First-principles data

We ran BEEF-vdW on FeRuPd2Ni4B4 (Amm2, orthorhombic) and found that its DOS within ~0.4 eV of E_F is 0.760 states/eV per atom, its spin polarization ratio near the Fermi energy is -13.24 % and its maximum spin magnetic moment on a single atom is 2.397 Bohr magnetons. We ran HSE12s+SOC on a (100)-oriented surface of TaRuRhGe (I-4m2, tetragonal) (d_slab = 8.0 Å) and found that its E_vac − E_F is 4.62 eV. When HfIr3 (Pm-3m, cubic) is calculated with HSE, the Hill-averaged shear modulus G_H is 193.2 GPa, the Hill-averaged Young's modulus is 479.4 GPa, the Poisson's ratio (Voigt–Reuss–Hill average) is 0.241, the polycrystalline longitudinal sound velocity is 5.234 km s⁻¹, the polycrystalline transverse sound velocity is 3.059 km s⁻¹ and the Debye characteristic temperature from elastic data is 407.9 K. We ran r2SCAN+rVV10 on the point defect Hf_Sb in Ba3NiSb2O9 (P-3m1, trigonal) (1-in-4 replacement) and found that its total spin magnetic moment of the cell is 5 Bohr magnetons and its maximum spin magnetic moment on a single atom is 1.950 Bohr magnetons. We ran r²SCAN on LaAlTaNbO8 (P2, monoclinic) (remark: doubtful: two programs disagree under PBEsol) and found that its CBM effective mass is 4.76 m_0. We ran HSE on the point defect Cd_Sb (next to 6 Te) in GeSb4STe6 (P-3m1, trigonal) (1-in-16 replacement) and found that its theoretical largest energy gap near the Fermi level is 0.547 eV and its theoretical highest occupied to lowest unoccupied eigenvalue gap is 0.000 eV. When Ge substituting for Rh in VRh (P4/mmm) (1 in 16) is calculated with r2SCAN-L, the DOS within ~0.4 eV of E_F is 1.022 states/eV per atom. We ran HSE on Y3Pt2Si3 (Cmcm, orthorhombic) and found that its DOS within ~0.4 eV of E_F is 0.248 states/eV per atom.